DFT results

r2SCAN meta-GGA predicts that BaCu2O4 (P4/mnc) has a mean surface energy of the equilibrium shape of 0.53 J/m², a share of the equilibrium shape on its main form of face of 84 %, a flatness of the equilibrium shape of 1, an elongation of the equilibrium shape of 3.24, a sphericity of the equilibrium shape of 0.74 and a formation energy of a 5 nm particle of -1.304 eV per atom.
r2SCAN meta-GGA gives TaC (P63/mmc) a shear modulus of 193 GPa and a Young's modulus of 486 GPa. Experiment gives TaC (B1, Fm-3m) a shear modulus of 220 GPa (300 K). Experiment gives TaC (Fm-3m) a Young's modulus of 560 GPa.
r2SCAN+rVV10 gives Rb5Na2Ag8V5O20 (#82) an electron effective mass of 1.46 m_e.
r2SCAN+rVV10 gives the (310) surface of copper gold iodide (Cu3AuI4) (#215) (remark: perhaps lowered by a distortion) a surface energy of 0.21 J/m2.
r2SCAN meta-GGA gives Ni6Au11Ge7 (P21) a formation energy of -0.07 eV/atom.
r2SCAN meta-GGA predicts that a (101)-oriented Zr4BC surface (#74) has a work function of 4.19 eV.
DFT (PBEsol) gives a (10-3)-oriented ZrGe7O16 surface (#5) (remark: perhaps lowered by a distortion) a surface energy of 1.00 J/m2.
r2SCAN meta-GGA predicts that Be6PbGe5P12 (#1) has a volume of 18.0 Å³/atom.